Calculated properties

We ran r²SCAN+rVV10 on the reaction Se-Se + HBr → Se-Br + H-Se of one molecule with one Se-Se bond in non-crystalline GeSe2 (at one 2.36 Å bond picked as typical, with the attacked Se bonded to 1 Ge and 1 Se, and the leaving Se to 1 Se and 1 Ge at an angle of 101° to the bond, with the molecule beside it, before it reacts) (remark: a learned potential made the glass) and found that its net atomic charge on the attacked Se (Bader) is -0.22 e, its Bader charge q(Se) of the leaving atom is -0.24 e, its Bader charge on the Br atom of the molecule is -0.18 e and its net Bader charge on the transferring H is 0.17 e.